{"compound": "a-HfO2 with a surface OH coverage of 6.7 per nm²", "system": "reaction O-H* + Hf(NO3)4 → O-Hf(NO3)3* + HNO3 at a full inhibitor layer of bis(dimethylamino)dimethylsilane (bound by SiMe2(NMe2)2 + H* → SiC4H12N* + C2H7N; 1.7 per nm²), cell footprint 1.19 nm², gas pressure set to 10 Pa", "method": "transition-state theory on HSE06-D3(BJ)//r2SCAN+rVV10", "remark": "not checked against measurements; an unconfirmed saddle; one patch of a glass that a learned potential made; with estimated vibrations", "base-10 logarithm of the unimolecular rate constant from the adsorbed state in s⁻¹ at 250 °C": 11.7, "log10 of the rate constant of the reverse reaction in s⁻¹ at 250 °C": 10.2, "log10 of the reactive uptake coefficient at 250 °C": -0.8}
{"compound": "TiN(100) (clean surface)", "system": "reaction RuCpEt(CO)2 → Ru(C5H5)(CO)2* + Et* (RuCpEt(CO)2 = dicarbonyl(cyclopentadienyl)(ethyl)ruthenium) at a full inhibitor layer of aniline (bound by aniline → C6H6N* + ½ H2; 4.5 per nm²), cell footprint 1.78 nm², gas pressure set to 10 Pa", "method": "transition-state theory on r2SCAN+rVV10", "remark": "not checked against measurements; from a constrained structure, not a true saddle; the inhibitors move aside, over an unknown barrier; with estimated vibrations", "lg(A/s⁻¹) for the forward reaction of the adsorbed reactant, T = 250 °C": 13.7, "base-10 logarithm of the unimolecular rate constant from the adsorbed state in s⁻¹ at 250 °C": -27.8}